{"formula": "adsorbed BOC(CF3)(CHC(CF3)(O)) on Ir(100)", "xc": "rev-vdW-DF2", "carbon–fluorine bond length in the adsorbate [Å]": 1.35}